With r²SCAN+rVV10, we obtain for the 197Au Mössbauer spectrum of CaAuBi2 in P4/nmm, no. 129 a quadrupole splitting (Au) of -0.22 mm/s, a field gradient Vzz (Au) of -2.03 ×10²¹ V/m² and a field gradient's asymmetry (Au) of 0.00.

Calculations on AgBiVO5 in P-1 with r²SCAN shifted to the HSE06 gap yield a direct absorption at 589 nm of 48 per μm.

Calculations on Ba2MgAg in R3m with r²SCAN+rVV10 yield an energy above hull of 55 meV/atom, a cohesive energy of 2.46 eV/atom, a states at Fermi level of 0.87 per eV per atom, an unenhanced Sommerfeld coefficient of 8.16 mJ/(mol K²) and a density of 3.93 g/cm³.

Calculations on the junction between HgxMg1−xS (x = 0.4375) and Al0.1875Ga0.8125P0.5625Sb0.4375 (substrate: Hg0.4375Mg0.5625S(110)) with HSE06 + SOC yield a calculated second layer's gap of 1.474 eV.

With r²SCAN with HSE06 band edges, we obtain for Sc on Y's site in Y3ScO6 in Ia-3 a transition level below conduction band (0/-1) of 0.28 eV.

With r2SCAN, we obtain for the interface between a-Ti0.8Ga0.2O1.9 and GaN (remark: a learned potential made the glass) an insulator density of 3.468 g/cm³ and an insulator's optical permittivity of 4.238.

Calculations on Nb2Mn3Sn in P6_3/mmc, no. 194 with r²SCAN + SOC yield an orbital moments (spins along c, Mn) of 0.004 μB, an orbital moments (spins along [1 0.94 0], Nb) of -0.007 μB and an orbital moments (spins along [1 0.94 0], Mn) of 0.008 μB.

With r2SCAN, we obtain for V12AuAl3 in Pmmm, no. 47 a field gradient Vzz (Au) of -1.95 ×10²¹ V/m², a field gradient's asymmetry (Au) of 0.98, a quadrupole coupling size (Au) of 25.8 MHz and a highest NQR line (Au) of 14.8 MHz.

Calculations on Sc2Mg2C in R-3m, no. 166 with r2SCAN yield an energy above hull of 2 meV/atom, a cohesive energy of 4.18 eV/atom, a states at Fermi level of 0.35 per eV per atom and an unenhanced Sommerfeld coefficient of 4.15 mJ/(mol K²).

With r2SCAN, we obtain for La2Zn4Ga3Ge in P-4m2, no. 115 a shear modulus of 34.2 GPa, a Young's modulus of 89.6 GPa and a universal anisotropy index of 0.31.

Calculations on GeVO4 in I-4, no. 82 (T/K = 600) with r²SCAN+U yield a frequency below which heat is carried (50%) of 66 cm-1 and a frequency below which heat is carried (90%) of 230 cm-1.

Calculations on layered perovskite lanthanum dititanate in P2_1, no. 4 with r2SCAN yield an electron polaron mass of 6.2 m_e and a hole Frohlich coupling of 5.71.

Calculations on Ru2PdPt3 in P4/mmm, no. 123 with r²SCAN + SOC yield a magnetic anisotropy constant of 1.70 MJ/m³, a magnetic anisotropy energy of 0.47 meV per magnetic atom, a magnetic anisotropy field of 18 T, a magnetic hardness parameter of 6.20 and a bound on the energy product of 11 kJ/m³.

Calculations on CaTi4O9 in P4/n, no. 85 with r2SCAN yield a rms displacement along one axis at 298 K (Ca) of 0.086 Å, a rms displacement along one axis at 298 K (Ti) of 0.075 Å and a rms displacement along one axis at 298 K (O) of 0.093 Å.

With r2SCAN, we obtain for amorphous Al0.8La0.2O1.5 on 4H-SiC (remark: a learned potential made the glass) an insulator density of 3.713 g/cm³ and an insulator's optical permittivity of 2.930.

Calculations on Fe6CoRh5 in Immm with r²SCAN + SOC yield an orbital moments (spins along a, Co) of 0.065 μB.

Calculations on Sb on Al's site in GaAlSb2 in P-4m2 with HSE06 (remark: further charges may be stable) yield a transition level above valence band (+2/+1) of 0.52 eV, a transition level below conduction band (+2/+1) of 0.58 eV, a transition level above valence band (+1/0) of 1.04 eV and a transition level below conduction band (+1/0) of 0.06 eV.

Calculations on ZnBeTe2 in I-42d, no. 122 with r²SCAN+rVV10 and r²SCAN yield a hole polaron mass of 0.49 m_e.

Calculations on Zn2Ni3O8(201) in C2/m, no. 12 (terminated by a half layer of Ni, with 2 O beneath) with r²SCAN+U yield a calculated gap at face of 0.57 eV.

Calculations on a vanadium antisite on the Zn site in AgZnVO4 in I-4, no. 82 (chemical potentials set by the host's decomposition products) with r²SCAN with HSE06 band edges (remark: further charges may be stable) yield a formation energy with Fermi level at valence band top (charge +3) of -1.50 eV and a formation energy with Fermi level at valence band top (charge +2) of -0.68 eV.

With r2SCAN, we obtain for PrBi2O4I in P4/mmm a hole Frohlich coupling of 3.12 and a hole polaron binding of 124 meV.

Calculations on Sc3PN in Cmcm, no. 63 with r2SCAN yield a field gradient Vzz (P) of -2.88 ×10²¹ V/m², a field gradient's asymmetry (P) of 0.07, a field gradient Vzz (N) of -1.28 ×10²¹ V/m², a field gradient's asymmetry (N) of 0.67, a quadrupole coupling size (N) of 0.633 MHz and a highest NQR line (N) of 0.582 MHz.

Calculations on the neutral Ca vacancy in Ca2MgPd2 in Immm, no. 71 (Ca-rich chemical potentials) with r2SCAN yield a unrelaxed formation energy of 2.53 eV.

Calculations on a Se dopant on a P site in skutterudite iridium triphosphide in Im-3, no. 204 with HSE06 yield a transition level above valence band (+1/0) of 0.14 eV, a transition level below conduction band (+1/0) of 0.58 eV, a transition level above valence band (0/-1) of 0.15 eV and a transition level below conduction band (0/-1) of 0.57 eV.